thermal ALD of CoSi2 on Si-terminated CoSi2(111) from CoCp(CO)2, then SiH4, then H2, doses: 10 Pa for 2 s then 100 Pa for 10 s then 100 Pa for 10 s, with 5 s purges by a mean-field microkinetic model on rev-vdW-DF2 (worse than guessing on published processes) (remark: this model missed its lab check; growth from the precursor alone may be false; the model has no sink for the precursor's carbon, so any that stays limits growth; self-limited growth, with solid C favoured) -> net number of Co atoms deposited per unit area per cycle at 200 °C 0.62 atoms/nm², net number of Si atoms deposited per unit area per cycle at 200 °C 1.2 atoms/nm²
thermally driven ALD of Co on Co(0001) with cobalt 2,4-pentanedionate, Co(C5H7O2)2, followed by O3, doses: 10 Pa for 2 s then 100 Pa for 10 s, with 5 s purges, acac: acetylacetonate by a mean-field microkinetic model on rev-vdW-DF2 (worse than guessing on published processes) (remark: this model missed its lab check; the growth of metal is probably false, as such processes give oxides; may miss an oxide, with no Hubbard U; the model has no sink for the precursor's carbon, so any that stays limits growth; saturation is unsure, as dense layers rebuild the surface; no growth of Co, with solid Co3O4 favoured; that may be false, as this functional puts deposition too far uphill) -> net number of Co atoms deposited per unit area per cycle at 100 °C 0.00 atoms/nm², net number of Co atoms deposited per unit area per cycle at 200 °C 0.00 atoms/nm²